Computed values

crystal & symmetry & system & functional & remark & result \\
\hline
Si0.5Ge0.5(100)-(2×1) with one H per dimer atom, after Br substitution of 6.5 H per nm² & - & lateral cell area of 1.23 nm² & r2SCAN+rVV10 & from a provisional projection; one random arrangement of the alloy & average ICOHP of the Br-Ge bonds for added Br coordinated to 1 Ge -5.82 eV; mean ICOBI per Br–Ge bond, added Br with 1 Ge neighbours 0.92 \\
ethylenediamine-promoted Si–O bond hydrolysis of the SiO2 cluster model Si(OH)F2-OSiH3 in water & - & associative alternative to the lowest reaction path identified, at 1 M etchant with 3 more explicit waters & r2SCAN-D4/SMD//B3LYP-D4 & this method missed its lab check & Gibbs free energy barrier at 25 °C (largest rise from the reactants or any preceding minimum) 44.6 kJ/mol \\
gaseous germanium tetrafluoride (GeF4) & - & F atom (bonded to Ge; one of 4 alike), isolated molecule & HSE06 ΔSCF on r2SCAN+rVV10 geometries & - & fluorine 1s ionisation energy referred to the vacuum level and calibrated against one measured line 693.86 eV; F 1s XPS chemical shift referenced to the F atom bonded to H in the free HF molecule -0.45 eV \\
(0001) surface of ruthenium with all fcc hollow sites occupied by hydrogen atoms & - & reaction H2 → H* + H*, lateral cell area: 1.01 nm² & optB88-vdW//r2SCAN+rVV10 & r2SCAN+rVV10 missed its lab check on barriers & surface reaction barrier starting from the adsorbed state 1.01 eV; ETS − E(separated reactants) 0.95 eV \\
gaseous AlMe2(OPh) & - & - & PBE0-D3(BJ) & - & permanent electric dipole moment 1.51 D; energy of the highest occupied molecular orbital -6.39 eV; calculated HOMO-LUMO separation 5.87 eV; zero-point vibrational correction 436.4 kJ/mol; standard molar entropy at 298 K 454 J/(mol K); harmonic vibrational frequency of the most intense IR band 1331 cm^-1 \\
amorphous InGaZnO4 (a-InGaZnO4) & - & O atom (of a hydroxyl; neighbours Ga at 1.89 Å (which has 4 O), Ga at 1.92 Å (4 O); H at 1.003 Å; 1.0 Å from the defect) at interstitial H (charge -1; as a hydroxyl; nearest metals Ga at 2.3 Å, In at 2.4 Å, Ga at 2.4 Å, Ga at 2.6 Å and In at 3.0 Å) & r2SCAN meta-GGA & such values missed their lab check; a learned potential made the glass; metals trap two of the electrons, and in HSE06 such forms are almost never as stable as charge +1; includes a lasting rearrangement of the glass & ¹⁷O quadrupole coupling C_Q (eQV_zz/h) 5.11 MHz; electric field gradient asymmetry parameter 0.64 \\
aqueous [LaCl(H2O)7]²⁺ & - & square antiprismatic, singlet & ωB97M-V/SMD//B3LYP-D4 with no outer waters & - & IAO partial charge of La 1.66 e; IAO charge q(Cl) of the ligand atom -0.65 e; average intrinsic atomic orbital (IAO) charge per coordinated water molecule 0.14 e; net atomic charge of the most positive H from IAO population analysis 0.429 e \\
clean copper (111) surface & - & reaction HfCp(NMe2)3 → C11H22HfN3* + H* (by C-H scission; HfCp(NMe2)3 = (cyclopentadienyl)tris(dimethylamido)hafnium) at a full inhibitor layer of pyridine (bound by pyridine → C5H4N* + ½ H2; 4.7 per nm²), lateral cell area: 1.48 nm² & rev-vdW-DF2//r2SCAN+rVV10 & not checked against measurements; the inhibitors move aside, over an unknown barrier & ETS − E(separated reactants) 2.27 eV; surface reaction barrier starting from the adsorbed state 2.82 eV; shift of the transition-state energy by the inhibitor, inhibited less uninhibited surface, each at its best site 2.61 eV \\
vapor-phase abstraction reaction of BBr3 with hydrogen atoms producing BBr2 and HBr & - & - & ωB97M-V//ωB97X-D3(BJ) & this method missed its lab check on activation energies & activation enthalpy at 298 K relative to the separated reactants on the doublet surface 74.3 kJ/mol \\
Hacac adsorbed on Al/Co-terminated CoAl(110) & - & Hacac: acetylacetone (enol) & rev-vdW-DF2 & - & ΔZPVE on adsorption -0.01 eV; net charge of the adsorbed species by Bader analysis -1.43 e; adsorbate-induced work function change, one adsorbate per 0.91 nm² -1.02 eV; highest-frequency harmonic mode of the adsorbate 3180 cm^-1 \\
bixbyite In2O3 & Ia-3 & Ga on In's site next to interstitial O, charge 0, on the In site with 6 O at 2.13 to 2.23 Å, atom: O with 1 O at 1.49 Å, 1 Ga at 1.91 Å and 1 In at 2.27 Å, part of the defect & PBEsol ΔSCF on r2SCAN geometries & such values missed their lab check & change in oxygen 1s binding energy from its perfect-crystal value 1.64 eV \\
hydrogen loss from adsorbed CHOH (CHOH* → COH* + H*) on the Ni/Si-terminated NiSi(010) slab with bulk axes b < a < c & - & - & harmonic transition-state theory on r2SCAN+rVV10//rev-vdW-DF2 & the same calculation in rev-vdW-DF2 missed its lab check on barriers & base-10 logarithm of the forward reaction rate constant in s⁻¹ at 200 °C 3.5; base-10 logarithm of the forward reaction rate constant in s⁻¹ at 300 °C 5.3; base-10 logarithm of the forward reaction rate constant in s⁻¹ at 400 °C 6.6; log10(k_rev/s⁻¹) at 300 °C, per site at unit coverages 6.3 \\
fourth intermediate in the aqueous cleavage of the Si-N bond of SiH(NH2)2-NHSiH3 (a cluster model of hydrogen-rich nitride or polysilazane) by HF & - & 3 further explicit waters, etchant at 1 mol/L, associative path; at this point: adduct & B3LYP-D4/C-PCM & - & Si–N distance to the leaving group 1.962 Å \\
monoclinic HfO2 & P21/c & Te on O's site, on the O site with 4 Hf neighbours at a mean 2.20 Å, net spin 1 μB at charge +5 and 0 μB at charge +4, in a metastable form at charge +4 & r2SCAN meta-GGA & it has rearranged away from the named sites; one charge is never the lowest (negative U); an unsure charge correction; such values missed their lab check & structural relaxation energy of the q = +5 state from the atomic positions of the q = +4 state 0.78 eV; S (q = +5, from the q = +4 geometry) 25; effective mode energy in charge state +5, one-dimensional +5/+4 configuration coordinate 24 meV; structural relaxation energy of the q = +4 state from the atomic positions of the q = +5 state 0.86 eV; S (q = +4, from the q = +5 geometry) 27; effective mode energy in charge state +4, one-dimensional +5/+4 configuration coordinate 25 meV \\
θ-TaN(0001), with a full layer of NH in the places of the next N & - & surface N atom (bonded to H and 3 Ta, and to Hf of the adsorbate; 0.1 Å above the adsorbate-free surface's top heavy atom; one of 2 alike) beside the adsorbed product of the step N-H* + HfCl4 → N-HfCl3* + HCl, θ = 1.12 nm⁻² & r2SCAN+rVV10 & an idealized termination; the product may have lower forms & bond distance R(N–H) 1.02 Å; shortest N-Ta bond distance 2.13 Å; largest bond length d(N–Ta) 2.19 Å; N–Hf bond length to the adsorbate 2.30 Å \\
a-SiO2 (4.1 OH/nm²) & - & reaction O-H* + WF6 → O-WF5* + HF at a full inhibitor layer of (dimethylamino)trimethylsilane (bound by SiMe3(NMe2) + H* → SiC3H9* + C2H7N; 2.8 per nm²), less one molecule per cell,, lateral cell area: 1.45 nm² & optB88-vdW//r2SCAN+rVV10 & not checked against measurements; one patch of a glass that a learned potential made; the slab has a lower form & ETS − E(separated reactants) 0.64 eV; surface reaction barrier starting from the adsorbed state 1.14 eV; shift of the transition-state energy by the inhibitor, inhibited less uninhibited surface, each at its best site 0.53 eV; ΔE, separated reactants → adsorbed products 0.12 eV; energy of the separated products relative to the separated reactants 0.09 eV \\
C54 TiSi2 & - & Sn at the Si position & RPBE & not checked against measurements & relaxation volume ΔV_rel 11.2 Å³; slope of the defect formation energy versus biaxial strain in the (001) plane (tensile positive) -154 meV/%; formation energy change per unit tensile strain under [100] uniaxial stress -73 meV/% \\
H2S on clean Ti(0001) & - & coverage 0.84 per nm², reacted: split into S (on Ti) and 2 × H (on Ti), 2 S-H bonds opened & rev-vdW-DF2 & the same calculation in r2SCAN+rVV10 missed its lab check; the program warned about an electronic state; other products may be lower & adsorption energy of the reacted state relative to the gas-phase molecule (negative if exothermic) -5.79 eV \\
fluorinated α-Al2O3(0001), with 15.3 F per nm² & - & ligand transfer F* + SiCl4 → Cl* + SiFCl3, which hands Cl to a top Al atom (originally bonded to 3 O and 3 F), 1.37 nm² cell & rev-vdW-DF2//r2SCAN+rVV10 & not checked against measurements; a surface atom is also pulled from its site; the product has a lower form & net reaction energy including product desorption, relative to the separated reactants 2.02 eV; energy change on desorption of the gaseous product 0.35 eV \\
interstitial O2 molecule in amorphous In-Ga-Zn oxide (In:Ga:Zn = 1:4:1) & - & EF at CBM, vs. O2(g), site bordering a void, molecular O2 with S = 1 for q = 0, one O without metal bonds, the other with O–In bond length 2.62 Å & DD-PBE0 & a learned potential made the glass; not checked against measurements, and a related check on crystals missed; without dispersion; one site in one model & ΔEf (charge -1) -0.09 eV; ΔEf (charge -2) -1.38 eV \\
Ge–H bond oxidation in Ge(GeH3)2(OH)-H (Ge cluster model) by aqueous HO2⁻ & - & +3 explicit H2O, 1 M etchant, 1-step oxidation & ωB97M-V/SMD//B3LYP-D4 & this method missed its lab check; the change with temperature is unreliable; B3LYP-D4 and ωB97M-V disagree, so the saddle may be misplaced; probably too high, as this functional overestimates saddles with a long O-O bond; ωB97M-V's barriers for Ge and SiGe are far above those from measured etch rates & Gibbs free energy barrier at 80 °C (largest rise from the reactants or any preceding minimum) 138.6 kJ/mol; log10(k_Eyring/s⁻¹) per bond at 80 °C with 1 mol/L etchant -7.6 \\
[AsCl(OH)2](aq) & - & trigonal-pyramidal geometry, singlet state & ωB97M-V/SMD//B3LYP-D4 with no outer waters & - & Wiberg index for the arsenic–chlorine bond 0.76; arsenic–hydroxo Wiberg bond order (WBO) 0.85 \\
wurtzite AlN & P63mc & vacancy of N, charge +1, atom: Al with 3 N at 1.87 to 1.88 Å, 1.9 Å from the defect & PBEsol ΔSCF on r2SCAN geometries & such values missed their lab check, which had only other elements & change in aluminum 2p binding energy from its perfect-crystal value 0.72 eV \\
gas-phase reaction ZnEtCl → ZnCl + Et & - & - & a collision-limit estimate on ωB97M(2)//PBE0-D3(BJ) & not checked against measurements & log₁₀ of the upper-bound high-pressure-limit rate coefficient in s⁻¹ at 200 °C -13.7; log₁₀ of the upper-bound high-pressure-limit rate coefficient in s⁻¹ at 300 °C -8.0; log₁₀ of the upper-bound high-pressure-limit rate coefficient in s⁻¹ at 400 °C -4.1 \\